DFT results

Crystal; Symmetry; Theory; Result; experiment
Sc2In4N; Amm2; r²SCAN; "density 6.58 g/cm³; cohesive energy 3.71 eV/atom; states at Fermi level 0.407 per eV per atom"; -
VAs (vanadium arsenide); Cmcm; r²SCAN; "density 6.39 g/cm³; energy above competing phases -101 meV/atom; cohesive energy 4.43 eV/atom; states at Fermi level 0.29 per eV per atom"; VAs (Pnma): density 6.28 g/cm³
NaLuO2; C2/m; r²SCAN; "density 7.48 g/cm³; energy above competing phases 5 meV/atom; cohesive energy 5.83 eV/atom"; -
Cu3Ga; Pmmn; r²SCAN; "density 8.93 g/cm³; energy above competing phases -7 meV/atom; cohesive energy 3.74 eV/atom; states at Fermi level 0.29 per eV per atom"; -
ScNi; Pm-3m; r²SCAN; "density 5.53 g/cm³; energy above competing phases -48 meV/atom; cohesive energy 4.81 eV/atom; states at Fermi level 0.65 per eV per atom"; -
LiHg3; P63/mmc; r²SCAN; "density 11.76 g/cm³; energy above competing phases 7 meV/atom; cohesive energy 0.95 eV/atom; states at Fermi level 0.27 per eV per atom"; -
Cs2PdPt2S4; Fmmm; r2SCAN+rVV10; "density 6.30 g/cm³; energy above competing phases -5 meV/atom; cohesive energy 4.28 eV/atom"; -
LaCoO3; C2/c; r2SCAN+U; density 6.88 g/cm³; LaCoO3 (perovskite, R-3c): density 7.3 g/cm³ (from unit-cell volume)